Simulation summary

formula	space group	system	observed	theory	remark	result
Hf5Al2C3	R-3m	-	-	vdW-DF	doubtful: it includes the strain energy of another functional's geometry	formation energy -0.83 eV/atom
orthorhombic Mo1 Ti1	Cmmm	(100)-oriented surface, t$_{film}$ = 4.7 Å	-	r2SCAN	-	work function 3.49 eV
monoclinic arsenic(III) selenide (As$_{2}$Se$_{3}$)	C2/m	-	As2Se3 (rhomb): formation enthalpy = -102.5 kJ/mol, or -0.2125 eV/atom (298 K)	rev-vdW-DF2	-	formation energy -0.13 eV/atom
rhombohedral magnesium germanium nitride (MgGeN$_{2}$)	R$\bar{3}$m	(10$\bar{1}$0)-oriented surface, t$_{film}$ = 4.3 Å	-	PBEsol	-	work function 4.82 eV
rhombohedral Hg1 S3 Zr1	R$\bar{3}$c	-	-	PBEsol	without LO-TO splitting	highest zone-center phonon frequency 385 cm-1
fcc palladium	-	neutral vacancy, 27-atom host supercell, chemical potentials taken from the elemental phases	Pd (fcc, Fm-3m): vacancy formation energy = 1.85 eV	EAM (force field)	-	formation energy 1.49 eV
calcium metal (Ca)	-	thin film exposing the (110) face, around 14 Å in thickness	-	PBE	-	density of states within about 0.2 eV of the Fermi level 1.376 states/eV per atom
monoclinic Cd1 Mn1 O6 Ti2	Pc	neutral vacancy on the O sublattice (site 3 of 6), 40-atom host supercell, chemical potentials taken from the elemental phases	-	PBEsol	not the ground state	formation energy 4.96 eV
ZrTiN2	P-6m2	(11-20) surface, 9.1 Å film	-	PBEsol	-	work function 3.65 eV
trigonal ordered GaTe$_{0.5}$Se$_{0.5}$	P3m1	ultrathin sheet, N = 3 layers	-	PBE+D3(BJ)	-	mean distance to the nearest neighbour 2.512 Å; height between the outermost atoms 21.06 Å; mean spacing of the layers 8.085 Å
rhombohedral ordered LiCl$_{0.5}$I$_{0.5}$	R$\bar{3}$m	-	-	HSE06	-	calculated smallest direct gap 4.413 eV
MnCo2Ge	Fm-3m	neutral Ge-on-Co antisite, 32-atom cell	-	PBE	-	density of states within about 0.4 eV of the Fermi level 0.409 states/eV per atom; spin polarisation near the Fermi level 43.94 %; net spin moment of the cell 40.91 μB; largest spin moment on one atom 3.133 μB
trigonal C2 Ge1 Pb3	P3m1	(11$\bar{2}$0)-oriented surface, t$_{film}$ = 8.0 Å	-	r2SCAN	-	ionization energy 4.31 eV
tetragonal As1 Cu1 Si1 Zr1	P4/nmm	(100)-oriented surface, t$_{film}$ = 7.3 Å	-	WC	doubtful: it includes the strain energy of another functional's geometry	surface energy 1.90 J/m2
3R graphite (carbon)	-	-	C (diamond, Fd-3m): band gap = 5.48 eV (0 K)	LDA	doubtful: the gap is so narrow that the bands may be crossed or inverted	calculated band gap 0.03 eV
rhombohedral elemental bismuth	R$\bar{3}$m	(10$\bar{1}$1)-oriented surface, t$_{film}$ = 11.1 Å	-	PBE	doubtful	density of states within about 0.2 eV of the Fermi level 0.247 states/eV per atom
cubic Ba1 O6 Sr1 Zr2	Fm$\bar{3}$m	-	-	PBEsol	-	density 5.811 g/cm³; mean distance to the nearest neighbour 2.252 Å; lattice constant a 8.317 Å; mean distance from Zr to its 6 nearest neighbours 2.079 Å
monoclinic Co1 Ge1 Ni1 Si1	P2$_{1}$	(100)-oriented surface, t$_{film}$ = 13.5 Å	-	PBE	doubtful: it includes the strain energy of another functional's geometry	surface energy 0.73 J/m2
vacancy-ordered double perovskite caesium hexachlorogermanate	Fm$\bar{3}$m	Sn-on-Ge substitution, 1 in every 4 substituted	-	PBE	-	lattice constant a 10.62 Å; mean distance from the doped site to its 6 nearest neighbours 2.478 Å; change in volume per atom 1.135 %
alpha-trilithium nitride	-	(10$\bar{1}$0)-oriented surface, t$_{film}$ = 12.5 Å	-	r2SCAN+D3(BJ)	-	electron affinity 1.64 eV
PbFCl-type calcium hydride bromide	-	ultrathin sheet, N = 3 layers	-	LDA	-	ionization energy 6.81 eV
tetragonal Al2 Ni1 Ru1	P4/mmm	-	-	PBEsol	-	density 7.125 g/cm³; mean distance to the nearest neighbour 2.530 Å; mean distance from Ru to its 8 nearest neighbours 2.530 Å; mean distance from Ni to its 8 nearest neighbours 2.530 Å
zinc(II) sulfide (ZnS)	-	thin film exposing the (10$\bar{1}$0) face, thickness of about 13 Å, with substitution of the outermost S by Se	-	PBEsol	-	calculated band gap 1.67 eV
orthorhombic Ni3 Ta1	Pmmn	(100)-oriented surface, t$_{film}$ = 4.2 Å	-	PBEsol	-	work function 4.78 eV